Simulation summary

Mo(110) on CaMoO4(112) (scheelite structure) by r²SCAN+rVV10 -> spacing 1.24 Å
Cd(0001) on GaN(10−10) (wurtzite structure) by r²SCAN+rVV10 -> spacing 2.48 Å
Li(110) on Ni2Si(100) (Co2Si structure) by r²SCAN+rVV10 -> spacing 1.41 Å
ThO2(110) with a Pt3Sn(111) overlayer by r²SCAN+rVV10 -> spacing 2.57 Å
CaF2(111) with a Ru(0001) overlayer by r²SCAN+rVV10 -> spacing 2.37 Å
Pd(001) on CaO(001) (rock salt structure) by r²SCAN+rVV10 -> spacing 2.48 Å
CaMoO4(112) with an AgMg(110) overlayer by r²SCAN+rVV10 -> spacing 1.18 Å
Ir(001) on InTaO4(010) (wolframite structure) by r²SCAN+rVV10 -> spacing 2.00 Å
AlF3(01−12) with a Rh(111) overlayer by r²SCAN+rVV10 -> spacing 2.15 Å
Si2N2O(010) with an In(101) overlayer by r²SCAN+rVV10 -> spacing 2.28 Å
LaInO3(100) with an Ag(111) overlayer by r²SCAN+rVV10 -> spacing 2.09 Å
CuPd(110) on BaO-ended BaZrO3(001) (cubic perovskite structure) by r²SCAN+rVV10 -> spacing 2.42 Å
Sn-terminated CaSnO3(010) with a Pd(001) overlayer by r²SCAN+rVV10 -> spacing 1.97 Å
AlN(11−20) with a Pd(001) overlayer by r²SCAN+rVV10 -> spacing 2.04 Å
TiN(001) on BeO(11−20) (wurtzite structure) by r²SCAN+rVV10 -> spacing 2.75 Å
tetragonal zirconia-type HfO2(001) with an Ag(111) overlayer by r²SCAN+rVV10 -> spacing 2.41 Å
ZnWO4(010) with an Ir(111) overlayer by r²SCAN+rVV10 -> spacing 2.07 Å
Ta3N5(011) with a Rh(001) overlayer by r²SCAN+rVV10 -> spacing 0.70 Å
LiYF4(112) with a Cu(111) overlayer by r²SCAN+rVV10 -> spacing 2.14 Å
LaGaO3(120) with a Pd(001) overlayer by r²SCAN+rVV10 -> spacing 1.61 Å
La(111) on YF3(111) (β-YF3 structure) by r²SCAN+rVV10 -> spacing 1.73 Å
Sn-terminated SrSnO3(010) with a Cu(111) overlayer by r²SCAN+rVV10 -> spacing 1.72 Å
Nb2O5(110) with a Cu(001) overlayer by r²SCAN+rVV10 -> spacing 2.02 Å
PbF2(111) with an Au(111) overlayer by r²SCAN+rVV10 -> spacing 2.64 Å